Calculated properties

According to DFT-LDA, Cd2PI (P3m1) (+2% uniaxial strain along [11-20]) has a lowest optical phonon at the zone centre (negative if imaginary) of 27.82 cm⁻¹.
At the PBE+D3(BJ) level, monoclinic HfPtS4 (P2/m) (under biaxial strain of +2% in the (100) plane, other dimensions fixed) shows a lowest optical phonon at the zone centre (negative if imaginary) of -73.12 cm⁻¹.
At the SevenNet-l3i5 (machine-learned potential) level, wurtzite ZnO (P63mc) shows a lowest optical phonon at the zone centre (negative if imaginary) of 91.19 cm⁻¹.
At the DFT (PBEsol) level, orthorhombic Ga3P2As (Imm2) shows a lowest optical phonon at the zone centre (negative if imaginary) of 84.61 cm⁻¹.
At the Vashishta (force field) level, α-cristobalite SiO2 (P41212) (at 3 GPa) shows a lowest optical phonon at the zone centre (negative if imaginary) of 78.68 cm⁻¹.
At the DFT (PBEsol) level, cubic ZrRu3C (Pm-3m) (pressure: 6 GPa) shows a lowest optical phonon at the zone centre (negative if imaginary) of 168.7 cm⁻¹.
According to DFT-LDA, rhombohedral Bi2Se3 has a lowest optical phonon at the zone centre (negative if imaginary) of 46.01 cm⁻¹.
At the MACE-MPA-0 (machine-learned potential) level, orthorhombic Ta2SiGe (Pmmm) shows a lowest optical phonon at the zone centre (negative if imaginary) of -81.05 cm⁻¹.
According to PET-MAD-S 1.6 (machine-learned potential), SnSiGe2 (I-42d) (-1% biaxial strain in the (001) plane) has a lowest optical phonon at the zone centre (negative if imaginary) of 71.31 cm⁻¹.
At the DFT (r2SCAN) level, alpha-quartz BeF2 (P3121) shows a lowest optical phonon at the zone centre (negative if imaginary) of 99.42 cm⁻¹.
According to DFT (PBEsol), SnSiO4 (Cmmm) (on the lattice of GeSiO4) has a lowest optical phonon at the zone centre (negative if imaginary) of -134.4 cm⁻¹ and a mean electronic relative permittivity of 3.652.
According to DFT (PBEsol), CdZnSeTe (R3m) has a lowest optical phonon at the zone centre (negative if imaginary) of 38.03 cm⁻¹.
According to DFT (PBEsol), MgZnSe2 (P3m1) has a lowest optical phonon at the zone centre (negative if imaginary) of 50.10 cm⁻¹, a mean electronic relative permittivity of 5.978 and a long-wavelength refractive index (mean over directions) of 2.445.
At the PET-MAD-S 1.6 (machine-learned potential) level, tetragonal Ge3Si (P-4m2) (-2% biaxial strain parallel to (100)) shows a lowest optical phonon at the zone centre (negative if imaginary) of 91.33 cm⁻¹.
At the DFT (PBE) level, CoZrP2 (P4/nmm) (+3% uniaxial strain along [001], other dimensions held) shows a lowest optical phonon at the zone centre (negative if imaginary) of 90.15 cm⁻¹.
According to DFT (PBEsol), polar orthorhombic ZrO2 (+1% biaxial strain parallel to (100)) has a lowest optical phonon at the zone centre (negative if imaginary) of 119.4 cm⁻¹, a mean electronic relative permittivity of 5.529 and a long-wavelength refractive index (mean over directions) of 2.351. When unstrained ZrO2 (phase not stated) is measured, the electronic permittivity is 4.8 (refractive index squared) and the refractive index is 2.1 (at 633 nm).
At the DFT (PBEsol) level, rhombohedral HfZrO4 (R-3m) shows a lowest optical phonon at the zone centre (negative if imaginary) of 107.0 cm⁻¹.
At the SevenNet-l3i5 (machine-learned potential) level, hexagonal Mn2PAs (P-6m2) shows a lowest optical phonon at the zone centre (negative if imaginary) of 125.7 cm⁻¹.
At the DFT-LDA level, hexagonal InBN2 (P-6m2) shows a lowest optical phonon at the zone centre (negative if imaginary) of -290.3 cm⁻¹.
According to PBEsol+D3(BJ), orthorhombic SnO (Pmn21) (uniaxial strain ε = +0.5% along [001]) (remark: doubtful: it relaxed to a cell whose proportions differ from the given one's by over 8%) has a lowest optical phonon at the zone centre (negative if imaginary) of 83.69 cm⁻¹.
According to Vashishta (force field), wurtzite InP has a lowest optical phonon at the zone centre (negative if imaginary) of 78.57 cm⁻¹.
According to MACE-MPA-0 (machine-learned potential), ZrSiC2 (P3m1) has a lowest optical phonon at the zone centre (negative if imaginary) of -63.52 cm⁻¹.
At the rigid-ion Morse (force field) level, rutile SnO2 (P42/mnm) (uniaxial strain ε = -3% along [001]) shows a lowest optical phonon at the zone centre (negative if imaginary) of 169.3 cm⁻¹.
According to BLYP, HfZrCN (P4/mmm) has a lowest optical phonon at the zone centre (negative if imaginary) of 171.6 cm⁻¹.
At the PET-OMat-S (machine-learned potential) level, cubic ReO3 (Pm-3m) (+1% biaxial strain parallel to (110)) shows a lowest optical phonon at the zone centre (negative if imaginary) of 323.3 cm⁻¹.
According to SevenNet-l3i5+D3(BJ) (machine-learned potential), rhombohedral MgI2 (R-3m) (-2.4% biaxial strain parallel to (0001)) has a lowest optical phonon at the zone centre (negative if imaginary) of 58.45 cm⁻¹.
According to PET-OMAD-S (machine-learned potential), tetragonal Al2SbAs (P-4m2) has a lowest optical phonon at the zone centre (negative if imaginary) of 77.66 cm⁻¹.
At the PET-OMat-S (machine-learned potential) level, CuAu-ordered InGaP2 (P-4m2) (uniaxial strain ε = +0.75% along [110]) shows a lowest optical phonon at the zone centre (negative if imaginary) of 75.40 cm⁻¹.
According to DFT (PBEsol), a two-dimensional (2D) nanosheet of GeSe has a lowest optical phonon at the zone centre (negative if imaginary) of 71.69 cm⁻¹.
At the SevenNet-0 (machine-learned potential) level, Sr2CrCoO6 (P4/mmm) shows a lowest optical phonon at the zone centre (negative if imaginary) of -280.9 cm⁻¹.
According to SevenNet-0 (machine-learned potential), LuScTa2O8 (Cm) has a lowest optical phonon at the zone centre (negative if imaginary) of 71.47 cm⁻¹.
At the DFT-LDA level, rhombohedral LiBiF4 (R-3m) shows a lowest optical phonon at the zone centre (negative if imaginary) of -214.4 cm⁻¹, a mean electronic relative permittivity of 3.043, a long-wavelength refractive index (mean over directions) of 1.744 and a birefringence (extraordinary less ordinary index) of 0.005.